rev-vdW-DF2 run on aminated monoclinic HfO2(001) covered with bridging NH2 (3.8 per nm²) and bridging OH (3.8 per nm²), band of the umbrella of CH3 bonded to Si (3 modes per cell) at the reacting site after the step N-H* + SiMe3(NMe2) → N-SiMe3* + HNMe2, 1.1 nm² cell (remark: such values missed their lab check in r2SCAN+rVV10; the product may have lower forms) finished: ω_harm (intensity-weighted mean) = 1233 1/cm
r²SCAN on r²SCAN+rVV10 geometries run on Cl/Si(100)-(2×1) (1 ML, one Cl per dimer atom), Hf atom (in C13H17HfO; bonded to O and 10 C, and to Cl of the surface) of reacted Hf(MeCp)2Me(OMe) (split into C13H17ClHfO (with Cl from the slab, with no bond to the surface) and CH3 (on Si)), coverage 0.42 per nm² (remark: other products may be lower) finished: atoms-in-molecules (AIM) charge on Hf in the ground state = 2.25 e, final-state partial charge on Hf from Bader analysis, including the charge of the core hole = 2.18 e, increase in the adsorbate's Bader electron population with the core hole (an overestimate of the charge transfer) = 0.20
transition-state theory on HSE06-D3(BJ)//r²SCAN+rVV10 with a ωB97M-V cluster correction run on α-cristobalite SiO2(101) surface with 4.9 single silanol groups/nm², reaction O-H* + O-SiH3* → (O)2SiH2* + H2 (later ligand exchange; following O-H* + SiH3(NiPr2) → O-SiH3* + HNiPr2; the grafted Si is bonded to one O of the surface), 1.63 nm² cell (remark: r2SCAN+rVV10 missed its lab check on barriers) finished: decadic logarithm of the unimolecular rate constant in s⁻¹ for barrier crossing at 100 °C = -12.2, decadic logarithm of the unimolecular rate constant in s⁻¹ for barrier crossing at 200 °C = -7.3, decadic logarithm of the unimolecular rate constant in s⁻¹ for barrier crossing at 300 °C = -4.0, decadic logarithm of the unimolecular rate constant in s⁻¹ for barrier crossing at 400 °C = -1.8
one-shot HSE06 on r²SCAN+rVV10 orbitals and geometries run on a free-standing (001) film of 6 cation layers cut from antipolar orthorhombic (Pbca) ZrO2, indexed on a 10.1 × 5.3 × 5.1 Å cell, bare, doped with 1 Ti for Zr per 53 Å² cell, dopants in the second cation layer (remark: not checked against measurements; includes a lasting rearrangement of the host) finished: dissolution energy of rutile TiO2 with displaced host cations forming monoclinic ZrO2 = 0.303 eV per Ti
RPBE run on nickel (Fm-3m), Ni-site Si impurity at the edge dislocation (b = 1/2⟨110⟩), Burgers vector 1/2⟨110⟩, line along ⟨112⟩, glide plane (111), one defect per 8.7 Å of line finished: nearest-neighbor distance of Si at the dislocation core = 2.33 Å, Löwdin atomic charge of Si at the dislocation core = -0.63 e, Hirshfeld μ(Si), core site = 0.05 μB, distance of the lowest-energy site from the dislocation core centre = 3.7 Å, excess Voronoi volume of its most stable site in the clean dislocation core = -2.6 %
LAK on r²SCAN geometries run on a-InZnO (In:Zn = 2:1), H atom (neighbours In at 1.78 Å (which has 4 O), In at 2.00 Å (5 O); nearest O at 2.55 and 2.58 Å) at an O vacancy holding one H (charge -1; as H on metal; the missing O was bonded to 3 In; nearest metals In at 1.9 Å, In at 2.0 Å, In at 2.7 Å, Zn at 3.0 Å and Zn at 3.1 Å) (remark: such values missed their lab check, which had only other elements; a learned potential made the glass; it may ionize in a larger cell; metals trap two of the electrons, and in HSE06 such forms are almost never as stable as charge +1) finished: electric quadrupole coupling constant C_Q of the ²H nucleus = 0.063 MHz, EFG asymmetry parameter η = 0.26
HSE06 ΔSCF on r²SCAN geometries run on amorphous indium gallium zinc oxide with an atomic ratio of In:Ga:Zn = 5:1:6, Zn atom (with a share of the trapped electrons; neighbours O at 1.90, 1.94 and 2.04 Å; nearest metal In at 2.53 Å; 2.26 Å from the defect) at interstitial H (charge -1; as a hydroxyl; nearest metals Zn at 2.3 Å, Zn at 2.4 Å, Zn at 2.5 Å, In at 2.5 Å and Zn at 2.8 Å) (remark: not checked against measurements; a learned potential made the glass; it may ionize in a larger cell; metals trap two of the electrons, and in HSE06 such forms are almost never as stable as charge +1; without the cell's charged background, about 0.2 eV higher per unit of positive charge) finished: Zn 2p core-level binding energy shift relative to the Zn average in the defect-free film = -0.30 eV
r²SCAN on r²SCAN+rVV10 geometries run on clean β-Si3N4(0001) slab, Cl atom (bonded to Ta; Cl-Ta 2.22 Å) of intact adsorbed TaCl5, coverage 0.67 per nm² (remark: the surface is metastable, as it has a lower form; partly dissociated, with a bond stretched by over 18%; less sure, as electrons probably drifted into a level that the hole pulls down) finished: final-state partial charge on Cl from Bader analysis, including the charge of the core hole = 0.12 e, increase in the adsorbate's Bader electron population with the core hole (an overestimate of the charge transfer) = 0.34
PBEsol on rescaled r²SCAN geometries run on nickel monoaluminide (Pm-3m), bound He–vacancy pair, with the vacancy on the Al site, (remark: not checked against measurements; the lone vacancy reconstructs, with one Ni atom moved from its own site to a site of Al) finished: log₁₀ cv for 50% He trapping at 100 °C (cv in vacancies per host atom) = -38.5, log₁₀ cv for 50% He trapping at 400 °C (cv in vacancies per host atom) = -21.0, log₁₀ cv for 50% He trapping at 800 °C (cv in vacancies per host atom) = -12.9
r²SCAN+rVV10 run on (0001)-oriented α-Al2O3 with a hydroxylated surface (15.3 bridging OH sites/nm²), band of the bend of OH bonded to two Al (the highest in wavenumber of 3 such; one mode per cell) at the reacting site after the step O-H* + O-Hf(OH)3* → (O)2Hf(OH)2* + H2O (earlier: HfCl4 binds at O-H and loses Cl as HCl, then H2O replaces the grafted group's Cl with OH, releasing HCl (three times)), 1.4 nm² cell (remark: not checked against measurements; the product may have lower forms) finished: per-cell infrared absorption intensity for light polarized normal to the surface = 29 km/mol
optB88-vdW//rev-vdW-DF2 run on the reaction Al(CH3)2Cl2* + TiCl3* → Ti(CH3)Cl3* + Al(CH3)Cl2* on Al-terminated Al3Ti(110) (remark: the same calculation in rev-vdW-DF2 missed its lab check; the barrier may be too low, as DFT didn't follow the whole path; only an estimate, as no saddle converged) finished: activation barrier with respect to the separately adsorbed reactants = 0.66 eV
r²SCAN run on Ga vacancy (V_Ga) near the heterojunction of pseudomorphic Al0.25Ga0.75N with GaN(0001), 1.0 Å into the GaN from interface 1, the Ga face, (0001), of GaN against Al0.25Ga0.75N, at a site bonded to 4 N (remark: one site in one model; a broken-symmetry spin state; the same calculation in HSE06 missed its lab check) finished: effective electron correlation energy, U_eff, of the defect in charge state 0 = 0.90 eV